First-principles data

Formula, Space group, Method, Remark, Formation enthalpy [eV atom⁻¹]
NiCoMn₂Ba₂P₄, No. 21, MACE-MPA-0 (machine-learned potential), -, -0.8
Mg₆S₅Se, No. 12, WC, doubtful: it includes the strain energy of another functional's geometry, -1.5